Computed values

Within r²SCAN+rVV10, initially bare Al(111), after adsorbing 1.2 Br per nm² (0.83 nm² cell) (remark: from a provisional projection) is found to have a mean ICOHP of the intact back bonds to Al before the modification (surface Al bonded to 1 Br of the added atoms) of -1.97 eV and a mean ICOHP of the intact back bonds to Al after the modification (surface Al bonded to 1 Br of the added atoms) of -1.67 eV.
the originally bare (0001) face of alpha-Al<sub>2</sub>O<sub>3</sub> after uptake of 0.7 HF molecules per square nanometer (surface unit cell of 1.37 nm²) was studied in r²SCAN+rVV10 (remark: from a provisional projection), where its mean ICOHP of the intact back bonds to Al before the modification (surface O bonded to 1 H of the added atoms) equals -5.83 eV and its mean ICOHP of the intact back bonds to Al after the modification (surface O bonded to 1 H of the added atoms) equals -4.07 eV.